{"formula": "MoIr", "sg": "P-3m1", "xc": "TPSS", "calculated band gap [eV]": 0.0, "experiment": "MoIr (Pmma): band gap = 0 eV (a metal, no gap)"}
{"formula": "Co", "sg": "Im-3m", "xc": "DFT-LDA", "net moment [μB per atom]": 1.6, "experiment": "saturation moment per atom = 1.41 μB (bcc)"}
{"formula": "AlGe2TaO6", "sg": "P4/mmm", "xc": "DFT (PBE)", "calculated band gap [eV]": 1.3}
{"formula": "ordered Al0.5InGa0.5O3", "sg": "R3", "xc": "MACE-MPA-0+D3(BJ) (machine-learned potential)", "lowest optical phonon at the zone centre (negative if imaginary) [cm⁻¹]": 134.7}
{"formula": "Ga2AlN3", "sg": "Cm", "case": "uniaxial strain ∥ [100]: +3%", "xc": "DFT (PBEsol)", "lattice constant a [Å]": 11.97, "lattice constant b [Å]": 3.143, "lattice constant c [Å]": 7.426, "density [g/cm³]": 5.138, "mean distance to the nearest neighbour [Å]": 1.923, "shortest distance from Ga to its first shell of neighbours [Å]": 1.934}
{"formula": "ordered MoS0.75SeTe0.25", "sg": "Pm", "case": "uniaxial strain ∥ [010]: -0.5%", "xc": "PET-OMAD-S+D3(BJ) (machine-learned potential)", "volume [Å³ per atom]": 18}
{"formula": "MgCr4O8", "sg": "F-43m", "case": "FM state", "xc": "DFT (PBEsol)", "density of states within about 0.4 eV of the Fermi level [states/eV per atom]": 0.501, "spin polarisation near the Fermi level [%]": 99.99, "largest spin moment on one atom [μB]": 2.703}
{"formula": "rorisite (CaFCl)", "sg": "P4/nmm", "xc": "HSE06@PBE", "calculated smallest direct gap [eV]": 7.329}